First-principles data

cubic AlTi<sub>7</sub>N<sub>8</sub>(311) surface in Fm-3m, top layer AlTi<sub>3</sub>, then 4 N and, on the other side, top layer 4 N, then 4 Ti | r2SCAN meta-GGA | γ<sub>avg</sub> 2.55 J/m2 | mean surface stress (f<sub>xx</sub> + f<sub>yy</sub>)/2 (tension positive) 0.2 N/m